First-principles data

Formula	Space group	System	Method	Remark	Result	experiment
ZrNF	R-3m, No. 166	-	HSE06	-	calculated VBM–CBM gap 3.19 eV	-
LaSb3Se6	P21/m, No. 11	-	r2SCAN+rVV10	-	density ρ 5.64 g/cm3; energy above the convex hull of competing phases 10 meV/atom; cohesive energy 3.68 eV per atom	-
CaGd2BeO5	Pna21	(010) surface, slab: large	the study of adsorption in HSE06+D4 (starting from r2SCAN's structures)	-	adsorption energy E_ads of OH calculated using HSE06 with the D4 dispersion correction -0.13 eV	-
tetragonal Nb5Ge3	-	(112) surface	r2SCAN	-	surface energy γ 2.05 J m⁻²	-
Fe2S3	Cc, No. 9	-	r2SCAN+rVV10	-	volume per atom 20.8 A^3/atom	-
triclinic CaGe2O5	-	-	r2SCAN	no self-trapped carrier was found	energy gain on self-trapping of an excess electron 0.00 eV; small electron polaron binding energy on a metal or metalloid site 0.00 eV	-
Rh5BaP2	Immm, No. 71	(103) surface	r2SCAN	-	work function φ 3.80 eV	-
HfSe2S	P21/m, No. 11	(102) surface	r2SCAN	-	surface energy γ 0.13 J m⁻²	-
PtSO4	C2/c, No. 15	-	r2SCAN	-	net magnetization 0.00 μB per atom	-
Bi3Sn5Zr10	P-62m, No. 189	-	r2SCAN+rVV10	-	net magnetization 0.00 μB per atom	-
Al5FeMn4	P4/m, No. 83	-	r2SCAN	-	net magnetization 0.00 μB per atom	-
PrPt2Al3	C2/m	-	r2SCAN	-	density ρ 9.09 g/cm3; energy above the convex hull of competing phases 17 meV/atom; density of states at the Fermi level 0.46 per eV per atom	-
SnTi3B	Pm-3m, No. 221	(100) surface	r2SCAN	-	surface energy γ 1.85 J m⁻²	-
K2NiF4-type ZnRb2F4	-	-	r2SCAN+rVV10	-	bulk elastic modulus 51 GPa	-
YSb3S6	P21/m, No. 11	-	an optimally tuned hybrid (PBE-based)	-	tuned fraction of short-range exact exchange 21.2 %; spread of the Wannier function used for tuning 2.64 Å²	-
KSbS2	C2/c	-	the study of doping limits (r2SCAN+rVV10, against HSE06's band edges)	-	E_CBM − E_pin for n-type doping 0.42 eV	-
Cd5Dy	Cmmm, No. 65	-	r2SCAN	4f moments left out	net magnetization 0.00 μB per atom	-
Sr2GeSe4	Pnma, No. 62	-	r2SCAN	-	density ρ 4.07 g/cm3; energy above the convex hull of competing phases 16 meV/atom; cohesive energy 4.00 eV per atom	Sr2GeSe4 (orthorhombic, Ama2): density = 4.66 g/cm³ (calculated from lattice parameters)
α-Pt2Si	-	-	r2SCAN	-	density ρ 15.00 g/cm3; energy above the convex hull of competing phases -72 meV/atom; cohesive energy 6.09 eV per atom; density of states at the Fermi level 0.23 per eV per atom	density = 15.196 g/cm³ (α, ZrH2 type, at 34 at.% Si, X-ray density)
1T-GeTe2	P-3m1, No. 164	-	r2SCAN+rVV10	-	shear modulus 9 GPa; modulus of elasticity in tension 25 GPa	-
SbTe	P-3m1, No. 164	-	r2SCAN+D4	-	elongation of the equilibrium crystal habit 1; degree of flatness of the equilibrium particle shape 2.58; fraction of the Wulff shape covered by the predominant {hkl} family 55 %; Wulff-shape surface energy Σγ_hkl A_hkl/ΣA_hkl 0.24 J m⁻²; E_f of a 5 nm nanoparticle -0.026 eV per atom	-
Pb31KSe32	Pm-3m, No. 221	-	r2SCAN+rVV10	-	ΔE_f -0.68 eV per atom	-
cubic Laves phase Rh2Y	-	-	r2SCAN	+1.30 eV and +1.26 eV on other faces	r²SCAN ΔE_ads(C) 0.87 eV	-
Sc2GeTe4	C2/m, No. 12	(100) surface	r2SCAN	-	surface energy γ 0.11 J m⁻²	-